According to r2SCAN, interstitial F in zinc-blende Si0.5Ge0.5 [F-43m] (an ordered alloy, charge -1, C3v symmetry, local vibrational mode: the 3rd highest of 3, 2-fold degenerate, in a phonon gap) (remark: the cell may be too small; may depend on the cell's size and k-points) has a proportion of the vibrational mode's kinetic energy localised on the fluorine of the defect of 0.67, a fractional contribution of a nearby germanium atom to the kinetic energy of the mode (greater of 2 such contributions) of 0.05 and a normalised kinetic energy distribution (KED) weight of the Ge atom contributing less to the mode out of 2 nearby of 0.05. According to r2SCAN, hydrogen at an interstitial site near the junction of monoclinic-phase HfO2(001) and amorphous SiO2 (0.6 Å into the monoclinic HfO2 from interface 2, bonded to 1 O at charge +2, bonded to 1 Hf + 1 Si at charge -1) (remark: one site in one model; a lower state of another sort isn't counted; the H stays a proton, with its electrons on the stack's own atoms; its depth differs with its charge; the same calculation in HSE06 missed its lab check) has an effective Hubbard correlation energy U of the defect at charge +1 of 5.17 eV and an effective Hubbard correlation energy U of the defect at charge 0 of -1.76 eV. According to PBEsol + Landauer transport, the bcc Mo(110) / I4/mmm Pt2Si(112) junction (listed from the bottom up, matched at 6:2 surface cells, strained by up to 2.9%, each crystal's close-packed rows turned from the last one's by 16°) (remark: the same calculation in r2SCAN missed its lab check on sharp joins of pure metals; an idealized interface) has an area-normalized resistance of 1.91 fΩ m², a mean electron reflection probability for incidence from the lower Mo of 71.5 %, an averaged electron reflection probability from the overlying Pt2Si side of 56.9 % and an area-normalized Landauer conductance of 0.3362 ×10¹⁵ S/m². According to r2SCAN+rVV10, a full inhibitor layer of diethyl disulfide (bound by Et2S2 → 2 C2H5S*) on clean W(110) (1.48 nm² cell, 2.7 molecules per nm²) has a work function Φ of 2.73 eV. According to rev-vdW-DF2, CCHCHCCHCO adsorbed on the Rh (211) facet has a d_min(C–Rh), adsorbate C to surface Rh of 1.99 angstrom, a d_min(O–Rh), adsorbate O to surface Rh of 2.14 angstrom, a longest carbon-carbon bond length in the adsorbate of 1.46 angstrom and a d(C–O) in the adsorbate of 1.28 angstrom. At the transition-state theory on optB88-vdW//r2SCAN+rVV10 (no better than guessing on published processes) level, the initial uptake of tetrakis(tert-butoxo)hafnium with no inhibitor on native copper oxide, modeled as Cu2O(100) with 5.6 bridging OH groups per nm², versus amorphous HfO2 with 6.7 OH groups per nm² (precursor at 10 Pa) (remark: r2SCAN+rVV10 missed its lab check on sticking probabilities; first steps on ideal surfaces, not a film's selectivity; one patch of a glass that a learned potential made; this approach missed its lab check on selectivity) shows a log₁₀ of the uptake selectivity ratio, oxidized Cu over HfO2, at 150 °C of 0.0, a log₁₀ of the uptake selectivity ratio, oxidized Cu over HfO2, at 250 °C of -0.1 and a log₁₀ of the uptake selectivity ratio, oxidized Cu over HfO2, at 350 °C of -0.9. According to PBEsol+SOC + Boltzmann transport, OsAl(110) surface (CsCl prototype) with one oxygen adatom per simulation cell (102 Å² surface cell) (remark: the same calculation in r2SCAN missed its lab check on pure metals; the bare face reconstructs in this cell) has a complement of the specularity parameter, 1 - p (0 for specular scattering) of 0.639, a resistivity increase due to surface scattering times film thickness, per surface, for thick films, averaged over the direction of current flow of 7.43 μΩ cm nm, a surface-scattering contribution to the resistivity–thickness product per surface, thick-film limit, current along [001] of 4.99 μΩ cm nm, a surface-scattering contribution to the resistivity–thickness product per surface, thick-film limit, current along [1-10] of 9.85 μΩ cm nm, a diffuse surface scattering cross section per defect of 16.8 Å² and an increase in ρt over the clean surface, normalized to 1 defect per nm² of 1.95 μΩ cm nm. According to RPBE//r2SCAN+rVV10, the etch step CH3Cl(g) → CH3 (on 1 O) + Cl (on 2 In) (CH3Cl breaking its C-Cl bond) on pristine (111) facet of bixbyite-phase In2O3 (1.78 nm² cell) (remark: not checked against measurements) has an E_ads of the reactant (negative if bound) of -0.10 eV and a ΔE_rxn from isolated reactants to product of -1.04 eV.